Calculated properties

* filled β-Mn-type Mo3Pt2N, (001) surface plane, 8.5 Å film: MACE-MPA-0 (machine-learned potential) surface energy 2.5 J/m2
* Sr3SeS2 in No. 164: HSE06 hybrid DFT (remark: doubtful) mean electron mass 0.40 m_e
* Fe5Ge in No. 164, neutral iron on the germanium site, 36-atom cell, Fe-rich: PET-OMat-S (machine-learned potential) defect formation energy -0.1 eV
* CaMg6Cu6 in No. 12, copper-site iron (site 2 of 2), 1 in 12: MACE-MPA-0 (machine-learned potential) substitution energy 0.9 eV